Cu2CdGeSe4 (Pmn21), (010) surface, 13.7 Å film by PBEsol → γ_surf 0.47 J m⁻²